First-principles data

We ran ωB97M-V//ωB97X-D3(BJ) on the gas-phase ion-pair formation e⁻ + ZnEt2(OMe2) → ZnEt(OMe2)⁺ + C2H5⁻ + e⁻ (remark: not checked against measurements) and found that its 0 K thermochemical threshold energy is 8.28 eV.
When the gas-phase dissociative ionization e⁻ + GaClBr → GaBr + Cl⁺ + 2 e⁻ is calculated with CCSD(T)//ωB97X-D3(BJ) (remark: not checked against measurements), the 0 K thermochemical threshold energy is 14.92 eV.
When the gas-phase dissociative ionization e⁻ + ZrF2(NMe2)2 → ZrF(NMe2)2 + F⁺ + 2 e⁻ is calculated with r²SCAN-D4//ωB97X-D3(BJ) (remark: not checked against measurements), the 0 K thermochemical threshold energy is 24.17 eV.
We ran r²SCAN-D4//ωB97X-D3(BJ) on the gas-phase dissociative ionization e⁻ + PbO2 → PbO + O⁺ + 2 e⁻ (remark: not checked against measurements) and found that its 0 K thermochemical threshold energy is 15.58 eV.
We ran B2GP-PLYP-D3(BJ)//ωB97X-D3(BJ) on gas-phase dissociative attachment (e + B(CF3)2 → CF3 + B(CF3)⁻) (remark: not checked against measurements) and found that its 0 K thermochemical threshold energy is 2.27 eV.
We ran r²SCAN-D4//ωB97X-D3(BJ) on the gas-phase ion-pair formation e⁻ + Mo(tBu)F5 → Mo(tBu)F4⁺ (as loosely held pieces) + F⁻ + e⁻ (remark: not checked against measurements) and found that its 0 K thermochemical threshold energy is 8.58 eV.
When the electron-impact fragmentation of SO(OH) gas into the positive ion SO⁺ and the negative ion OH⁻ is calculated with CCSD(T)//ωB97X-D3(BJ) (remark: not checked against measurements), the 0 K thermochemical threshold energy is 11.31 eV.
When the gas-phase dissociative ionization e⁻ + InMe2(NHMe) → InMe2 + NHMe⁺ (rearranged) + 2 e⁻ is calculated with r²SCAN-D4//ωB97X-D3(BJ) (remark: not checked against measurements), the 0 K thermochemical threshold energy is 8.87 eV.
When the gas-phase ion-pair formation e⁻ + EtCHO → CH3CH2CO⁺ + H⁻ + e⁻ (parent molecule: propanal) is calculated with ωB97M-V//ωB97X-D3(BJ) (remark: not checked against measurements), the 0 K thermochemical threshold energy is 9.73 eV.
When the gas-phase electron-impact dissociative ionization e + SiH2(NCO) → SiH2⁺ + NCO + 2e is calculated with ωB97M-V//ωB97X-D3(BJ) (remark: not checked against measurements), the 0 K thermochemical threshold energy is 12.92 eV.
We ran B2GP-PLYP-D3(BJ)//ωB97X-D3(BJ) on the gas-phase dissociative ionization e⁻ + SbClBr2 → SbBr2 + Cl⁺ + 2 e⁻ (remark: not checked against measurements) and found that its 0 K thermochemical threshold energy is 16.14 eV.
When the gas-phase dissociative electron attachment e⁻ + YCl2(NEtMe) → YCl(NEtMe) + Cl⁻ is calculated with PBE0-D3(BJ)//ωB97X-D3(BJ) (remark: not checked against measurements), the 0 K thermochemical threshold energy is 1.78 eV.
We ran PBE0-D3(BJ)//ωB97X-D3(BJ) on the gas-phase dissociative ionization e⁻ + RhCp(CO)(OH2) → RhCp(CO) + H2O⁺ + 2 e⁻ (remark: not checked against measurements; a ground state's spin is unsure) and found that its 0 K thermochemical threshold energy is 13.14 eV.
When gas-phase dissociative attachment (e + MgCl(SH) → SH + MgCl⁻) is calculated with B2GP-PLYP-D3(BJ)//ωB97X-D3(BJ) (remark: not checked against measurements), the 0 K thermochemical threshold energy is 1.98 eV.
When the gas-phase dissociative electron attachment e⁻ + GeHMe3 → GeHMe2 + CH3⁻ is calculated with CCSD(T)//ωB97X-D3(BJ) (remark: not checked against measurements), the 0 K thermochemical threshold energy is 3.38 eV.
When the gas-phase ion-pair formation e⁻ + EtSH → CH3CH2S⁺ (rearranged) + H⁻ + e⁻ (parent molecule: ethanethiol) is calculated with PBE0-D3(BJ)//ωB97X-D3(BJ) (remark: not checked against measurements), the 0 K thermochemical threshold energy is 10.18 eV.
When the gas-phase dissociative ionization e⁻ + PCl2(SMe) → PCl(SMe) + Cl⁺ + 2 e⁻ is calculated with PBE0-D3(BJ)//ωB97X-D3(BJ) (remark: not checked against measurements), the 0 K thermochemical threshold energy is 16.26 eV.
When the gas-phase ion-pair formation e⁻ + TiCl3(NH3) → TiCl3⁻ + NH3⁺ + e⁻ is calculated with PBE0-D3(BJ)//ωB97X-D3(BJ) (remark: not checked against measurements), the 0 K thermochemical threshold energy is 9.25 eV.
When the gas-phase dissociative ionization e⁻ + CuCp(py) → CuCp + pyridine⁺ + 2 e⁻ (py: pyridine) is calculated with PBE0-D3(BJ)//ωB97X-D3(BJ) (remark: not checked against measurements), the 0 K thermochemical threshold energy is 10.59 eV.
We ran ωB97M-V//ωB97X-D3(BJ) on the gas-phase dissociative electron attachment e⁻ + GeEt2 → GeEt⁻ + C2H5 (remark: not checked against measurements) and found that its 0 K thermochemical threshold energy is 1.78 eV.
We ran PBE0-D3(BJ)//ωB97X-D3(BJ) on the EI fragmentation ScH2(OH) + e⁻ → [OH]⁺ + ScH2 + 2e⁻ (gas phase) (remark: not checked against measurements) and found that its 0 K thermochemical threshold energy is 18.39 eV.
When the gas-phase dissociative ionization e⁻ + NEt → CH3CHN⁺ (rearranged) + H + 2 e⁻ (parent molecule: ethylnitrene) is calculated with ωB97M-V//ωB97X-D3(BJ) (remark: not checked against measurements), the 0 K thermochemical threshold energy is 7.69 eV.
When the gas-phase ion-pair formation e⁻ + Hf(NH2)2(NMe2)2 → Hf(NH2)2(NMe2)⁺ + NMe2⁻ + e⁻ is calculated with PBE0-D3(BJ)//ωB97X-D3(BJ) (remark: not checked against measurements), the 0 K thermochemical threshold energy is 9.07 eV.
We ran ωB97M-V//ωB97X-D3(BJ) on ion-pair production in the gas phase (e + GeH(NH2)2 → Ge(NH2)2⁺ + H⁻ + e) (remark: not checked against measurements) and found that its 0 K thermochemical threshold energy is 9.03 eV.
We ran B2GP-PLYP-D3(BJ)//ωB97X-D3(BJ) on the gas-phase EI fragmentation pathway AsHBr2 + e⁻ → AsHBr + Br⁺ + 2e⁻ (remark: not checked against measurements) and found that its 0 K thermochemical threshold energy is 14.23 eV.
When the electron-attachment-induced cleavage of vapor-phase IrOI into neutral IrO and the atomic iodine anion is calculated with CCSD(T)//ωB97X-D3(BJ) (remark: not checked against measurements; some of this molecule's thresholds have a large triples correction; a ground state's spin is unsure), the 0 K thermochemical threshold energy is 0.04 eV.
When the gas-phase dissociative electron attachment e⁻ + tBuCl → CH3CCl(CH2)CH3 + H⁻ (parent molecule: tert-butyl chloride) is calculated with ωB97M-V//ωB97X-D3(BJ) (remark: not checked against measurements), the 0 K thermochemical threshold energy is 3.54 eV.
When the gas-phase dissociative ionization e⁻ + AsO2I → AsOI⁺ + O + 2 e⁻ is calculated with r²SCAN-D4//ωB97X-D3(BJ) (remark: not checked against measurements), the 0 K thermochemical threshold energy is 12.69 eV.
When the gas-phase dissociative electron attachment e⁻ + RuCpCl(CO)2 → RuCpCl(CO)⁻ + CO is calculated with B2GP-PLYP-D3(BJ)//ωB97X-D3(BJ) (remark: not checked against measurements), the 0 K thermochemical threshold energy is -0.09 eV.
We ran ωB97M-V//ωB97X-D3(BJ) on the gas-phase dissociative ionization e⁻ + SnMeF3 → SnMeF2 + F⁺ + 2 e⁻ (remark: not checked against measurements) and found that its 0 K thermochemical threshold energy is 22.29 eV.
We ran r²SCAN-D4//ωB97X-D3(BJ) on e + TaCl4(NSi2H6) → Cl + TaCl3(NSi2H6)+ + 2e (dissociative ionization, gas phase) (remark: not checked against measurements) and found that its 0 K thermochemical threshold energy is 10.30 eV.
We ran ωB97M-V//ωB97X-D3(BJ) on the gas-phase dissociative ionization e⁻ + Ga(C5Me5) → Ga⁺ + C5Me5 + 2 e⁻ (remark: not checked against measurements) and found that its 0 K thermochemical threshold energy is 9.25 eV.